Calculated properties

compound & space group & system & functional & remark & electron band mass [m₀] \\
\hline
WMoS$_3$Se & Cm & +3% (100) biaxial strain, out-of-plane dimension fixed & r2SCAN+rVV10 & - & 0.49 \\
Cs2PdI6 & I4/mmm & -1% biaxial strain in the (001) plane & DFT (r2SCAN) & doubtful: the gap is so narrow that the bands may be inverted & 0.14 \\
Y$_3$In$_2$AlN$_6$ & P4mm & - & BLYP & - & 0.13 \\
Pb2SbNbO6 & Amm2 & +1.6% biaxial strain in the (001) plane & DFT-PBE & - & 0.54 \\
Al$_4$Se$_3$S & P3m1 & - & PBE+D3(BJ) & - & 0.48 \\
YSc$_2$In$_2$N$_5$ & R$\bar{3}$m & +1.6% (0001) biaxial strain, out-of-plane dimension fixed & DFT-PBEsol & - & 0.35 \\
MgZnSe2 & P-4m2 & -0.5% biaxial strain in the (100) plane & DFT-PBEsol & - & 0.13 \\
NaLaZr2O6 & P4/mmm & - & DFT-PBE & - & 0.63 \\